First-principles data

Fe2SeTe [P-6m2], -3% uniaxial strain along [1-100]
functional: PBEsol
density of states within about 0.2 eV of the Fermi energy: 0.975 states/eV per atom
near-E_F spin polarization: -16.68 %
maximum spin magnetic moment on a single atom: 1.577 μB
total energy per atom referenced to zero strain: 5.310 meV atom⁻¹
stress along the uniaxial loading direction (positive for tension): -3.469 GPa

Pd [I4/mmm]
functional: r2SCAN
density of states within about 0.2 eV of the Fermi energy: 1.433 states/eV per atom
mean magnitude of the group velocity on the Fermi surface: 4.328 10⁵ m/s
E − E_hcp: 3.29 meV atom⁻¹

Au1 Hf2 [I4/mmm], on the lattice of Hf2Cu
functional: PBE
density of states within about 0.2 eV of the Fermi energy: 0.338 states/eV per atom
mean magnitude of the group velocity on the Fermi surface: 5.318 10⁵ m/s

PbAl2SnO6 [Fm-3m], on the lattice of PbTi2SnO6
functional: r2SCAN
density of states within about 0.2 eV of the Fermi energy: 0.694 states/eV per atom